Calculated properties

GGA-PBEsol run on As1 Cl1 Cu2 (P3m1, No. 156), external pressure of 4.5 GPa finished: V/N = 15.7 Å3/atom